According to HSE06 hybrid DFT, CaGeO₃ wollastonite has a theoretical smallest direct gap of 5.55 eV.